ScPdAl4 (Cmcm) / r2SCAN / absorption cross section per unit volume of a small sphere in water from 400 to 700 nm 11 μm²/μm³ / absorption cross section per unit volume of a small sphere in water from 700 to 1350 nm 4.0 μm²/μm³
tetragonal Cu₂CdGeSe₄ / r2SCAN / Pugh ratio (K/G) 2.57 / longitudinal sound velocity vL 4.15 km s⁻¹ / shear sound velocity 2.10 km s⁻¹ / average elastic wave velocity vm 2.36 km s⁻¹ / Debye characteristic temperature 246 K / lower limit of lattice thermal conductivity 0.57 W/(m·K)
V₂Pd₈Sn (#12) / r2SCAN / Bader partial charge averaged over V sites 1.19 e / Bader partial charge averaged over Pd sites -0.40 e / Bader partial charge averaged over Sn sites 0.81 e
KLiBaBr₄ (#11) / r²SCAN+rVV10 / average Bader volume per K atom 22.0 Å3 / average Bader volume per Li atom 3.6 Å3 / average Bader volume per Ba atom 27.9 Å3 / average Bader volume per Br atom 41.4 Å3
LaY2Pd9 (R-3m) / r2SCAN / plasma frequency 2.96 eV / √⟨v_F²⟩ 3.59 ×10⁵ m/s / bulk resistivity × electron mean free path 22.2 ×10⁻¹⁶ Ω m² / minimum plasma frequency 2.59 eV / max. plasma freq. 3.13 eV / figure of merit ρλ along the optimal transport axis 20.5 ×10⁻¹⁶ Ω m²
SnCl2·2H2O (P21/c) / r²SCAN+rVV10 / hole effective mass along b 3.8 m_0 / hole effective mass at 4° from the c axis 5.2 m_0 / hole mass 4° off the bc-plane normal 14 m_0
YNi₂Tl (#51) / r2SCAN / V/N 17.9 Å3/atom
Sn3As4 (C2/m) / r²SCAN+rVV10 / imaginary part of the interband dielectric function at 0.5 eV 30 / imaginary part of the interband dielectric function at 0.75 eV 23 / imaginary part of the interband dielectric function at 1 eV 25 / imaginary part of the interband dielectric function at 1.25 eV 24 / imaginary part of the interband dielectric function at 1.5 eV 24 / imaginary part of the interband dielectric function at 2 eV 22